Compound & Symmetry & Case & Theory & Result \\
\hline
InN & - & at 4.5 GPa & GFN1-xTB (tight binding) & lowest zone-center optical phonon frequency (negative if imaginary) 65.19 cm-1 \\
ZnSc2O4 & Fd-3m & - & MACE-MPA-0 (machine-learned potential) & lowest zone-center optical phonon frequency (negative if imaginary) 109.2 cm-1 \\
Cd$_5$SeTe$_4$ & R3m & - & bond-order (force field) & lowest zone-center optical phonon frequency (negative if imaginary) 27.72 cm-1 \\
Hf3Zr & Pmm2 & at 0.5 GPa & PBE & density of states within about 0.2 eV of the Fermi energy 0.813 states/eV per atom; ⟨v$_F$⟩ 3.313 10⁵ m/s \\
AuCo$_3$La$_2$Si$_4$ & P$\bar{4}$m2 & - & SevenNet-0 (machine-learned potential) & VRH shear modulus G 38.51 GPa; polycrystalline Young's modulus (Hill) 104.3 GPa; C$_{11}$ 175.7 GPa; C$_{12}$ 83.81 GPa; C$_{13}$ 101.6 GPa; C$_{33}$ 149.3 GPa \\
InScO3 & R-3c & - & PBEsol & lowest zone-center optical phonon frequency (negative if imaginary) -155.2 cm-1 \\
AlGa$_2$As$_2$Sb & Imm2 & -2.25% uniaxial strain along [100] & LDA & volume per atom 23.9 A^3/atom \\
SiGe3 & P3m1 & - & GFN1-xTB (tight binding) & volume per atom 23.7 A^3/atom \\
Cs2TaNbO6 & Fm-3m & - & SCAN & effective mass of electrons 0.43 mₑ \\
GaBaBO$_3$H$_2$ & P6$_3$/m & - & SevenNet-l3i5+D3(BJ) (machine-learned potential) & VRH shear modulus G 23.84 GPa; polycrystalline Young's modulus (Hill) 64.47 GPa; C$_{11}$ 105.0 GPa; C$_{12}$ 68.99 GPa; C$_{13}$ 52.95 GPa; C$_{33}$ 97.30 GPa \\
indium aluminum gallium oxide In2AlGaO6 & Cm, no. 8 & under biaxial strain of +4.5% in the (100) plane & PET-OMat-S (machine-learned potential) & volume per atom 12.8 A^3/atom \\
TiHf$_3$B$_4$ & Cmmm & - & PBEsol & volume per atom 13.2 A^3/atom \\